Simulation summary

Sn2W2S7Se in P3m1
functional: r2SCAN
D(E) averaged from about 0.4 eV below to about 0.4 eV above E_F: 0.144 states/eV per atom

AlAs in Pa-3
functional: PBEsol
heat of formation: -0.32 eV/atom
measured: AlAs (F-43m): formation enthalpy -27.8 kcal/mol (298 K)

ordered Hf₀.₅Zr₀.₅Se₂ in R-3m, No. 166, under 6 GPa
functional: r2SCAN
D(E) averaged from about 0.2 eV below to about 0.2 eV above E_F: 0.274 states/eV per atom

Zn2SnGeO6 in R3
functional: PBEsol
bulk modulus B: 200 GPa